Calculated properties

Crystal & Symmetry & Case & Theory & Result \\
\hline
W$_4$CoCuAl$_{10}$ & P4/mmm, No. 123 & - & HSE06 & electronic DOS in a window of about ±0.4 eV centered on the Fermi energy 0.111 states/eV per atom; spin polarization P close to the Fermi level -11.27 %; largest local magnetic moment (spin contribution) 2.000 Bohr magnetons \\
La$_4$Bi$_3$Te & I4/mmm, No. 139 & Pb incorporated on the Bi sublattice (site 2 of 2), 16.7% Pb-doped & HSE03 & electronic DOS in a window of about ±0.4 eV centered on the Fermi energy 0.223 states/eV per atom \\